First-principles data

* gas-phase ion-pair formation e⁻ + SiMe4 → SiMe3⁺ + CH3⁻ + e⁻: ωB97M-V//ωB97X-D3(BJ) (remark: not checked against measurements) minimum energy thermochemically required for the reaction at 0 K 10.02 eV
* a-SiO2 with a surface OH coverage of 4.1 per nm², reaction Si(nBu)(OH)3 → C4H11O3Si* + H* (by O-H scission, opening one of the surface's Si-O bonds; Si(nBu)(OH)3 = butyltrihydroxysilane), 1.45 nm² supercell, gas pressure 10 Pa: transition-state theory on rev-vdW-DF2//r2SCAN+rVV10 (remark: this method missed its lab check on sticking probabilities; one patch of a glass that a learned potential made; the product can fall back, so it assumes a further step that takes 1 s; the slab has a lower form) common logarithm of the net per-site reaction rate in s⁻¹ at 150 °C, competition from other reactions ignored 0.4, common logarithm of the net per-site reaction rate in s⁻¹ at 250 °C, competition from other reactions ignored -2.5, common logarithm of the net per-site reaction rate in s⁻¹ at 350 °C, competition from other reactions ignored -4.6, common logarithm of the net per-site reaction rate in s⁻¹ at 450 °C, competition from other reactions ignored -6.2